sodium indium phosphide NaInP (P-1, #2) by HSE06 => bulk modulus K 35 GPa